First-principles data

1. intermetallic AuInAg in R-3m, #166: HSE06 near-Fermi-level density of states (DOS, window half-width ≈ 0.2 eV) 0.313 states/eV per atom
2. Na2NiO2 (sodium nickel oxide) in R-3m, #166: vdW-DF-cx near-Fermi-level density of states (DOS, window half-width ≈ 0.2 eV) 0.490 states/eV per atom, degree of spin polarisation around EF 76.90 %, maximum local spin moment 1.064 Bohr magnetons
3. intermetallic Sr5Mg in P-62m, #189: mBEEF (remark: doubtful: the average over energy may be far from the value at the Fermi level itself, and can even change the other way) near-Fermi-level density of states (DOS, window half-width ≈ 0.2 eV) 0.936 states/eV per atom
4. HfMoS4 (hafnium molybdenum sulfide) in Pm, #6: rVV10 near-Fermi-level density of states (DOS, window half-width ≈ 0.2 eV) 0.613 states/eV per atom, VRH shear modulus G 25.86 GPa, Young's modulus (Voigt–Reuss–Hill average) 66.23 GPa, Poisson's ratio (Voigt–Reuss–Hill average) 0.281